Calculated properties

## reactant complex of the gas-phase abstraction Ni(EtCp)2 + CH3 → Ni(cyclo[C(CHCH3)CHCHCHCH])(EtCp) + CH4, 2S+1 = 2
PW6B95-D3(BJ)//ωB97X-D3(BJ) results
remark: not checked against measurements
enthalpy at 298 K with respect to the infinitely separated reactants: -17.4 kJ mol⁻¹

## orthorhombic Ni$_2$Si (Pnma), $\mathrm{Na_{Ni}}$, most stable of the symmetry-inequivalent sites
r2SCAN results
Na Bader charge: 0.75 e
Na site moment, m(Na): 0 μB
Ω$_{rel}$: 8.8 Å³
closest Na-Si contact: 2.54 Å
closest Na-Ni contact: 2.57 Å

## interstitial C atom in the vicinity of the a-HfO$_2$/a-InGaZn$_4$O$_7$ interface, on the amorphous InGaZn$_4$O$_7$ side of interface 2 at 1.7 Å, 3 O neighbours in the +4 state and 2 O + 1 Zn in the +2 state
HSE06 results
remark: one site in one model
total spin magnetization in charge state +2: 0.00 μB
shortest interatomic distance from the C atom to a bonded neighbour, O, charge state +2: 1.240 Å
Q(C) from IAO analysis, charge state +2: 0.07 e

## a shorted capacitor of wurtzite Al0.67Sc0.33N (0001) on Pt(111) and under Pd(111), 8 cation planes thick, ordered alloy with zigzag chains of the rarer cation, fcc Pt and fcc Pd strained to fit the film, abrupt single-domain model, polarized away from the top interface
r2SCAN+rVV10 results
remark: not checked against measurements
out-of-plane polarization change ΔP$_z$ from the layered hexagonal phase to the film-center structure at zero field: 106.6 μC/cm²
electric flux density at the center of the film: 106.9 μC/cm²
perpendicular strain ε$_⊥$ at the centre of the film, measured from bulk with the same in-plane lattice: 0.0 %
bulk value of the average out-of-plane cation–anion polar shift: 0.50 Å

## interstitial O near the interface of amorphous Al2O3 on amorphous InGa3Zn2O8, 1.9 Å into the amorphous InGa3Zn2O8 from interface 1, bonded to 2 Ga + 1 Zn at charge +1, bonded to 1 Ga + 1 In + 1 Zn at charge -2
HSE06 results
remark: one site in one model; the defect moves or rebonds away from this site
total spin magnetization in charge state +1: 1 μB
shortest interatomic distance from the O atom to a bonded neighbour, Ga, charge state +1: 1.849 Å
Q(O) from IAO analysis, charge state +1: -0.91 e
largest atomic Hirshfeld spin population, on O, charge state +1: 0.50 μB

## amorphous indium gallium zinc oxide with an atomic ratio of In:Ga:Zn = 3:1:1, O atom (neighbours Zn at 1.96 Å (which has 4 O), Zn at 2.05 Å (4 O), In at 2.15 Å (6 O), In at 2.21 Å (6 O)), pristine structure from quench run 5
LAK ΔSCF on r2SCAN geometries results
remark: not checked against measurements; a learned potential made the glass
oxygen 1s core-level binding energy minus its mean value in the film without defects: -0.48 eV

## Si(110) surface with all other sites capped by H, band of the Si-C stretch of CH3 bonded to Si (one mode per cell) at the reacting site after the step SiH3CH3(g) → SiH3* + CH3* (at two bonded surface atoms (bare Si and bare Si)), cell area 1.3 nm²
r2SCAN+rVV10 results
remark: the product may have lower forms
harm. freq.: 684 cm⁻¹
harmonic band position after H → D exchange: 634 cm⁻¹

## Ga vacancy with added 2 H near the interface of SiO2 on the polar faces of GaN, 3.3 Å inside GaN from interface 1, SiO$_2$/GaN on the (0001) Ga face
HSE06 results
remark: one site in one model; shallow levels aren't counted; a broken-symmetry spin state
stable charge state at the VBM of GaN: 1 e
stable charge state at the CBM of GaN: -1 e